When antiperovskite RhFe$_{3}$N (Pm$\bar{3}$m) is calculated with MACE-MPA-0 (machine-learned potential), the V/N is 11 A^3/atom.
We ran PBE+U on Cr$_{4}$Co$_{3}$O$_{6}$F$_{6}$ (I$\bar{4}$3m) and found that its V/N is 14 A^3/atom.
We ran DFT (PBE) on Ge3Si3N8 (Cc) (-1% biaxial strain in the (100) plane) and found that its V/N is 12 A^3/atom.
We ran DFT (PBEsol) on SnPb$_{2}$Hg (Cm) and found that its V/N is 27 A^3/atom.